RPBE run on Ga3AlB2AsSb5 [Cm] (remark: doubtful: it includes the strain energy of another functional's geometry) finished: formation energy referenced to the P1 phases of Ga3Al3AsSb5 and Ga3B3AsSb5 = 31.32 meV atom⁻¹